Computed values

At the r2SCAN+rVV10 level, ordered Ga0.2Al0.8As [Cmc2_1] shows a total magnetic moment per atom of 0.00 μB per atom.
At the DFT (r2SCAN) level, Ti2Ta9S2 [I4/mmm] shows a total magnetic moment per atom of 0.00 μB per atom.
At the DFT (r2SCAN) level, Mg7HfSn7GeF48 [R3] shows a total magnetic moment per atom of 0.00 μB per atom.
At the hybrid DFT (HSE06) level, PbTh2O5 [P4/nmm] shows a total magnetic moment per atom of 0.00 μB per atom.
At the r2SCAN+rVV10 level, InTi3S6 [C2/m] shows a total magnetic moment per atom of 0.00 μB per atom.
At the DFT (r2SCAN) level, Ni4Ga3Ge4 [R-3] shows a total magnetic moment per atom of 0.00 μB per atom.
At the DFT (r2SCAN) level, CaBe2SiO5 [P31c] shows a total magnetic moment per atom of 0.00 μB per atom.
At the HSE06+D3 level, B2SbAs [I-42d] shows a total magnetic moment per atom of 0.00 μB per atom.
According to DFT (r2SCAN), Pt3GaSi5 [Pmn2_1] has a total magnetic moment per atom of 0.00 μB per atom.
At the DFT (r2SCAN) level, Tl2GeO3 [Cc] shows a total magnetic moment per atom of 0.00 μB per atom.
According to DFT (r2SCAN), NaBe2Ge3P7 [Pmmn] has a total magnetic moment per atom of 0.00 μB per atom.
At the r2SCANh level, ordered In0.5Al0.5N [Pmc2_1] shows a total magnetic moment per atom of 0.00 μB per atom.
At the DFT (r2SCAN) level, Ni20Ga3B6 [Fm-3m] shows a total magnetic moment per atom of 0.00 μB per atom.
According to r2SCAN+rVV10, Li2LaAlTe4 [I-42m] has a total magnetic moment per atom of 0.00 μB per atom.
According to r2SCAN+rVV10, beta-hafnium nitride chloride has a total magnetic moment per atom of 0.00 μB per atom.
At the DFT (r2SCAN) level, Hf4CN [P-3m1] (remark: the magnetic order is undecided) shows a total magnetic moment per atom of 0.09 μB per atom.
According to r2SCAN+rVV10, CsAl7Sb4As2Te2 [I-4m2] has a total magnetic moment per atom of 0.00 μB per atom.
According to r2SCAN+U+rVV10, Ni(HNO3)(NO3)2 [Pc] (remark: the magnetic order is undecided) has a total magnetic moment per atom of 0.14 μB per atom.
According to DFT (r2SCAN), HfPd [Pnma] has a total magnetic moment per atom of 0.00 μB per atom.
At the DFT (r2SCAN) level, Li3PaSe4 [P2/c] shows a total magnetic moment per atom of 0.00 μB per atom.
According to DFT (r2SCAN), Ta3BeB5 [P-62m] has a total magnetic moment per atom of 0.00 μB per atom.
At the DFT (r2SCAN) level, W4Ga [Fmmm] shows a total magnetic moment per atom of 0.00 μB per atom.
According to r2SCAN+rVV10, scandium monosulfide [P6_3/mmc] has a total magnetic moment per atom of 0.00 μB per atom.
According to r2SCAN+rVV10, Ba2Ti9Sb9 [Cm] has a total magnetic moment per atom of 0.00 μB per atom.